## am-InGaZnO₄, O atom (bonded to 2 In, 1 Ga and 1 Zn; 2.98 Å from the defect) at interstitial H (charge -1; as H on metal; nearest metals Zn at 1.7 Å, In at 2.1 Å, Zn at 2.9 Å, Ga at 3.0 Å and In at 3.2 Å)
LAK on r2SCAN geometries results
remark: such values missed their lab check; a learned potential made the glass; usually not the lowest form at this charge; includes a lasting rearrangement of the glass
quadrupole coupling C_Q of ¹⁷O: -2.94 MHz